Computed values

| Formula | Method | Result |
|---|---|---|
| O atom jumping along Si(0)–Si(III)–O in Si(111)/SiO₂ interface model E (entry 33, d(Si–Si) = 2.43 Å, ∠Si–O–Si = 131°) | HSE06 (VASP, on relaxed structures, repeats: 2x1x1) | defect formation energy relative to the atom in c-Si -2.01 eV |
| Si hopping along Si²⁺-O-Si⁴⁺ at a Si(001)/SiO2 interface, model A (across 19: Si-O-Si 144°) | HSE06 hybrid DFT | defect formation energy relative to the atom in c-Si 4.25 eV; final-state energy relative to the initial state of the hop -0.120 eV; energy barrier for the hop 0.87 eV |
| C jump along the O-Si⁴⁺-O unit at site 32, with Si-O-Si bond angles of 157° and 152°, in SiO₂/Si(001) interface model B at an applied strain of +4.0% | r2SCAN (CP2K, relaxed, arrangements: 3, mesh basis: TZV2P) | defect formation energy relative to the atom in c-Si 3.53 eV |
| arsenic diffusion step along Si(2+)-O-Si(4+) at a rough SiO₂-on-Si(001) interface (across 15, Si-O-Si angle 142 degrees) | HSE06 hybrid DFT | defect formation energy relative to the atom in c-Si 1.67 eV |